Calculated properties

Ag solute in ZrN in Fm-3m, #225 (rich limits set by the pure elements or spontaneous vacancies, ignoring other compounds) was studied in RPBE on r2SCAN geometries (remark: the same calculation in r2SCAN missed its lab check), where its equilibrium Ea for Zr-vacancy-assisted diffusion from the ground-state site, Zr-rich equals 5.06 eV, its Q (V_N mechanism, equilibrium, Zr-rich, from the most stable site) equals 3.41 eV, its Q (V_Zr mechanism, equilibrium, N-rich, from the most stable site) equals 3.09 eV and its equilibrium Ea for N-vacancy-assisted diffusion from the ground-state site, N-rich equals 9.32 eV.